First-principles data

PBE predicts that Mo4GaTe8 (space group F-43m, no. 216) ((001)-plane biaxial strain: -1%) has a density of 7.496 g/cm³, a mean distance to the nearest neighbour of 2.639 Å, a shortest distance from Mo to its first shell of neighbours of 2.643 Å, a longest distance from Mo to its first shell of neighbours of 3.052 Å and a strain normal to the (001) plane of 0.711 %. PBEsol predicts that TiWO5 (space group Pmm2, no. 25) has a density of 5.660 g/cm³, a mean distance to the nearest neighbour of 1.826 Å, a lattice constant a of 3.817 Å, a lattice constant b of 12.65 Å, a lattice constant c of 3.788 Å and a mean distance from the Ti site to its 5 nearest neighbours of 1.943 Å. PBE predicts that Pb2RuNbO6 (space group P4/mbm, no. 127) has a density of 8.870 g/cm³, a mean distance to the nearest neighbour of 2.107 Å, a lattice constant a of 5.714 Å and a lattice constant c of 8.078 Å. PBEsol gives ReFeNi2 (space group Pmmm, no. 47) (remark: not the ground state) a density of 12.91 g/cm³, a mean distance to the nearest neighbour of 2.464 Å, a lattice constant a of 2.532 Å, a lattice constant b of 3.677 Å, a lattice constant c of 4.966 Å and a mean distance from the Re site to its 12 nearest neighbours of 2.545 Å.